At the r²SCAN+rVV10 level, Os<sub>3</sub>Si<sub>4</sub>As<sub>3</sub> (Im-3m) shows a modulus of rigidity of 136 GPa and a modulus of elasticity of 333 GPa.
At the r²SCANh level, Li<sub>2</sub>MgZnP<sub>2</sub> (I-42d) shows a ΔH<sub>f</sub> of -0.78 eV atom⁻¹.
At the r²SCAN+rVV10 level, Na<sub>2</sub>CdSe<sub>2</sub> (P2<sub>1</sub>/c) shows a volume per atom of 25.0 Å3/atom.
According to HSE06, vacancy-ordered double perovskite rubidium hexaiodopalladate(IV) has a calculated minimum direct band gap of 0.41 eV.
According to HSE06+D3, BaCaAg<sub>2</sub>Bi<sub>2</sub> (P-3m1) has a total magnetic moment per atom of 0.00 Bohr magnetons per atom.
At the r²SCAN level, Hg<sub>3</sub>Au<sub>2</sub>S<sub>4</sub> (I222) shows a theoretical density of 8.12 g cm⁻³ and a cohesive energy per atom of 2.41 eV atom⁻¹.
At the r²SCAN level, BaRuAsF (P4/nmm) shows a volume per atom of 20.6 Å3/atom.
At the r²SCAN+U level, Li<sub>7</sub>Co<sub>3</sub>O<sub>10</sub> (P-1) shows a ΔH<sub>f</sub> of -1.64 eV atom⁻¹.